* Hf2TiMoSi4 (space group Pmmm): DFT-PBE ΔHf -0.35 eV atom⁻¹